DFT results

formula & case & theory & remark & result \\
\hline
clean Pt(111) surface & tetrakis(dimethylamido)hafnium adsorbed on a full inhibitor layer of acetylacetone (enol) (bound by Hacac → C5H7O2* + ½ H2; 2.4 per nm²), 1.67 nm² cell & transition-state theory on optB88-vdW//r2SCAN+rVV10 & not checked against measurements; with estimated vibrations & log10 of the rate constant of molecular desorption in s⁻¹ (150 °C) 10.5; log10 of the rate constant of molecular desorption in s⁻¹ (250 °C) 12.9 \\
amorphous SiO2 with 4.1 OH per nm² & H2 adsorbed on a full inhibitor layer of (diethylamino)trimethylsilane (bound by SiMe3(NEt2) + H* → SiC3H9* + C4H11N; 2.8 per nm²), 1.45 nm² cell & transition-state theory on ωB97M-V//r2SCAN+rVV10 & r2SCAN+rVV10 missed its lab check on layers' densities and losses; one patch of a glass that a learned potential made; the slab has a lower form & log10 of the rate constant of molecular desorption in s⁻¹ (150 °C) 11.8; log10 of the rate constant of molecular desorption in s⁻¹ (250 °C) 11.7; log10 of the rate constant of molecular desorption in s⁻¹ (350 °C) 11.6; log10 of the rate constant of molecular desorption in s⁻¹ (450 °C) 11.5 \\
amorphous Al$_{2}$O$_{3}$ film surface with an areal OH density of 7.2/nm² & H2 adsorbed on a full inhibitor layer of butylphosphonic acid (bound by BuPO3H2 + OH* → PC4H10O3* + H2O; 5.4 per nm²), 1.11 nm² cell & transition-state theory on optB88-vdW//r2SCAN+rVV10 & r2SCAN+rVV10 missed its lab check on layers' densities and losses; one patch of a glass that a learned potential made; the reference surface relaxed to a lower form; the slab has a lower form & log10 of the rate constant of molecular desorption in s⁻¹ (150 °C) 12.5; log10 of the rate constant of molecular desorption in s⁻¹ (250 °C) 12.6; log10 of the rate constant of molecular desorption in s⁻¹ (350 °C) 12.6; log10 of the rate constant of molecular desorption in s⁻¹ (450 °C) 12.6 \\
clean Ru(0001) surface & dichlorobis(cyclopentadienyl)hafnium adsorbed on a full inhibitor layer of acetic acid (bound by AcOH → C2H3O2* + ½ H2; 7.6 per nm²), less one molecule per cell,, 1.57 nm² cell & transition-state theory on optB88-vdW//r2SCAN+rVV10 & not checked against measurements; with estimated vibrations & log10 of the rate constant of molecular desorption in s⁻¹ (150 °C) 11.3; log10 of the rate constant of molecular desorption in s⁻¹ (250 °C) 12.5 \\
2×1 reconstruction of the Si$_{0.5}$Ge$_{0.5}$ (100) surface terminated with one chlorine per dimerized atom & AsH3 adsorbed, 1.22 nm² cell & transition-state theory on optB88-vdW//r2SCAN+rVV10 & not checked against measurements; one random arrangement of the alloy & log10 of the rate constant of molecular desorption in s⁻¹ (150 °C) 12.7; log10 of the rate constant of molecular desorption in s⁻¹ (250 °C) 12.9; log10 of the rate constant of molecular desorption in s⁻¹ (350 °C) 13.0; log10 of the rate constant of molecular desorption in s⁻¹ (450 °C) 13.1 \\
Cu(100), with half a layer of Cl in fourfold hollows (c(2×2)) & butanethiol adsorbed, 1.01 nm² cell & transition-state theory on optB88-vdW//r2SCAN+rVV10 & not checked against measurements & log10 of the rate constant of molecular desorption in s⁻¹ (150 °C) 11.3; log10 of the rate constant of molecular desorption in s⁻¹ (250 °C) 12.3; log10 of the rate constant of molecular desorption in s⁻¹ (350 °C) 12.9 \\
a-Si$_{3}$N$_{4}$ with an areal density of 4.3 per nm² for NH$_{2}$ and 4.3 per nm² for NH & HfCl4 adsorbed on a full inhibitor layer of benzenethiol (bound by PhSH + NH2* → C6H5S* + NH3; 3.4 per nm²), 1.16 nm² cell & transition-state theory on r2SCAN+rVV10 & not checked against measurements; one patch of a glass that a learned potential made; the slab has a lower form; with estimated vibrations & log10 of the rate constant of molecular desorption in s⁻¹ (150 °C) 12.3 \\
dimerized Si(100)-(2×1) surface saturated with one H atom per dimer atom & (cyclopentadienyl)trimethoxohafnium adsorbed, 1.18 nm² cell & transition-state theory on ωB97M-V//r2SCAN+rVV10 & not checked against measurements & log10 of the rate constant of molecular desorption in s⁻¹ (150 °C) 12.6 \\
pristine TiN(100) & TiCl4 adsorbed on a full inhibitor layer of aniline (bound by aniline → C6H6N* + ½ H2; 4.5 per nm²), 1.78 nm² cell & transition-state theory on optB88-vdW//r2SCAN+rVV10 & not checked against measurements; its electronic state is in doubt; the adsorbed precursor has a lower state, perhaps behind a barrier; with estimated vibrations & log10 of the rate constant of molecular desorption in s⁻¹ (150 °C) 11.2; log10 of the rate constant of molecular desorption in s⁻¹ (250 °C) 12.2; log10 of the rate constant of molecular desorption in s⁻¹ (350 °C) 12.8 \\
hydroxylated m-ZrO$_{2}$($\bar{1}$11), bridging OH coverage 4.5 nm⁻² & tetrakis(dimethylamido)zirconium adsorbed on a full inhibitor layer of bis(dimethylamino)dimethylsilane (bound by SiMe2(NMe2)2 + H* → SiC4H12N* + C2H7N; 2.3 per nm²), 1.33 nm² cell & transition-state theory on r2SCAN+rVV10 & not checked against measurements; the reference layer relaxed to a lower form; with estimated vibrations & log10 of the rate constant of molecular desorption in s⁻¹ (150 °C) 12.9 \\
amorphous HfO$_{2}$ film surface with an areal OH density of 6.7/nm² & tetrakis(dimethylamido)hafnium adsorbed on a full inhibitor layer of acetic acid (bound by AcOH + OH* → C2H3O2* + H2O; 6.7 per nm²), 1.19 nm² cell & transition-state theory on optB88-vdW//r2SCAN+rVV10 & not checked against measurements; one patch of a glass that a learned potential made; with estimated vibrations & log10 of the rate constant of molecular desorption in s⁻¹ (150 °C) 12.9 \\
bare W(110) & SiH2I2 adsorbed on a full inhibitor layer of butanethiol (bound by BuSH → C4H9* + S* + ½ H2; 2.7 per nm²), 1.48 nm² cell & transition-state theory on r2SCAN+rVV10 & not checked against measurements; with estimated vibrations & log10 of the rate constant of molecular desorption in s⁻¹ (250 °C) 12.5 \\
OH-terminated a-WO$_{3}$ (4.1 OH/nm²) as a model for tungsten native oxide & tetrakis(dimethylamido)hafnium adsorbed on a full inhibitor layer of bis(dimethylamino)dimethylsilane (bound by SiMe2(NMe2)2 + 2 H* → SiC4H13N* + C2H7N; 2.0 per nm²), 1.46 nm² cell & transition-state theory on rev-vdW-DF2//r2SCAN+rVV10 & not checked against measurements; one patch of a glass that a learned potential made; other bonds change too; with estimated vibrations & log10 of the rate constant of molecular desorption in s⁻¹ (150 °C) 12.6 \\
amorphous InGaZnO$_{4}$ film surface with an areal OH density of 6.9/nm² & tetrakis(dimethylamido)hafnium adsorbed on a full inhibitor layer of (dimethylamino)trimethylsilane (bound by SiMe3(NMe2) + H* → SiC3H9* + C2H7N; 3.4 per nm²), less one molecule per cell,, 1.16 nm² cell & transition-state theory on rev-vdW-DF2//r2SCAN+rVV10 & not checked against measurements; one patch of a glass that a learned potential made; the slab has a lower form; with estimated vibrations & log10 of the rate constant of molecular desorption in s⁻¹ (150 °C) 12.2 \\
amorphous TiO$_{2}$ film surface with an areal OH density of 4.1/nm² & MoO2Cl2 adsorbed on a full inhibitor layer of 3-hexyne (bound by hexyne + H* → C6H11*; 2.7 per nm²), 1.46 nm² cell & transition-state theory on rev-vdW-DF2//r2SCAN+rVV10 & not checked against measurements; one patch of a glass that a learned potential made; with estimated vibrations & log10 of the rate constant of molecular desorption in s⁻¹ (250 °C) 12.3 \\
clean Co(0001) surface & tetrakis(dimethylamido)hafnium adsorbed on a full inhibitor layer of 3-hexyne (bound by hexyne → C6H9* + ½ H2; 3.4 per nm²), less one molecule per cell,, 1.47 nm² cell & transition-state theory on rev-vdW-DF2//r2SCAN+rVV10 & not checked against measurements; with estimated vibrations & log10 of the rate constant of molecular desorption in s⁻¹ (150 °C) 12.0 \\